crystal, symmetry, system, theory, remark, result, measured
CoPd₃, P6₃/mmc, -, LDA, -, density of electronic states g(E) within roughly 0.2 eV on either side of the Fermi level 1.484 states/eV per atom; spin polarization near the Fermi level -75.08 %; maximum local spin moment 2.048 μB, "CoPd3 (phase not stated): ordered moment 1.92 μB (for Co, neutron diffraction)"
MnPd, Pm3̄m, -, PBE, not the ground state, density of electronic states g(E) within roughly 0.2 eV on either side of the Fermi level 0.578 states/eV per atom; ⟨vF⟩ 5.771 10⁵ m/s; spin polarization near the Fermi level -45.88 %; maximum local spin moment 3.834 μB, "MnPd (P4/mmm): ordered moment 4.4 μB (for Mn, neutron diffraction)"
PbGeCS, P3m1, -, rev-vdW-DF2, -, density of electronic states g(E) within roughly 0.2 eV on either side of the Fermi level 0.498 states/eV per atom; ⟨vF⟩ 5.316 10⁵ m/s, -
CsNdTe2, R-3m, -, PBEsol, -, density of electronic states g(E) within roughly 0.2 eV on either side of the Fermi level 1.690 states/eV per atom; ⟨vF⟩ 0.526 10⁵ m/s; spin polarization near the Fermi level 99.77 %; maximum local spin moment 2.988 μB, -
Mo₃Cr₃Si₂, R32, "ε_[0001] = +3%, uniaxial", r²SCAN, -, density of electronic states g(E) within roughly 0.2 eV on either side of the Fermi level 0.597 states/eV per atom; strain energy per atom 12.04 meV/atom; uniaxial stress (tension positive) 9.726 GPa, -
ZnNiSb₂, P3̄m1, in the unit cell of AuNiSb₂, LDA, -, density of electronic states g(E) within roughly 0.2 eV on either side of the Fermi level 0.432 states/eV per atom; ⟨vF⟩ 6.008 10⁵ m/s, -
CdPbO₃, Pm3̄m, -, PBEsol, doubtful, density of electronic states g(E) within roughly 0.2 eV on either side of the Fermi level 0.132 states/eV per atom, -
NiCo₃Si₄, R3, -, PBE, -, density of electronic states g(E) within roughly 0.2 eV on either side of the Fermi level 0.401 states/eV per atom, -
ordered W₀.₅Mo₀.₅N, P6₃/mmc, +3% biaxial (0001) strain at constant perpendicular cell length, r²SCAN, -, density of electronic states g(E) within roughly 0.2 eV on either side of the Fermi level 0.361 states/eV per atom; average of the two in-plane principal stresses (tension taken as positive) 22.94 GPa, -
CoAuCu2Sn4, P3m1, -3% uniaxial strain along [11-20], r²SCAN, -, density of electronic states g(E) within roughly 0.2 eV on either side of the Fermi level 0.358 states/eV per atom; strain energy per atom 4.976 meV/atom; uniaxial stress (tension positive) -2.645 GPa, -
BaAl₄, I4/mmm, -, BLYP, -, density of electronic states g(E) within roughly 0.2 eV on either side of the Fermi level 0.287 states/eV per atom, -
TaReS₂Se₂, P3m1, -, PBE+D3(BJ), -, density of electronic states g(E) within roughly 0.2 eV on either side of the Fermi level 0.762 states/eV per atom, -
HfZrTi₂N₄, Pmmm, under biaxial strain of +0.8% in the (010) plane, PBE, -, density of electronic states g(E) within roughly 0.2 eV on either side of the Fermi level 0.422 states/eV per atom; strain energy per atom 2.550 meV/atom; average of the two in-plane principal stresses (tension taken as positive) 4.765 GPa, -
TiPt₂PdSi₄, Pm, under biaxial strain of -4.5% in the (001) plane, PBEsol, -, density of electronic states g(E) within roughly 0.2 eV on either side of the Fermi level 0.573 states/eV per atom, -
SrAg₂Si₂, I4/mmm, under biaxial strain of +3% in the (001) plane, PBE+D3, -, density of electronic states g(E) within roughly 0.2 eV on either side of the Fermi level 0.319 states/eV per atom; average of the two in-plane principal stresses (tension taken as positive) 2.906 GPa, -
CdCu₂, I4/mmm, -, PBE, -, density of electronic states g(E) within roughly 0.2 eV on either side of the Fermi level 0.309 states/eV per atom; ⟨vF⟩ 11.07 10⁵ m/s, -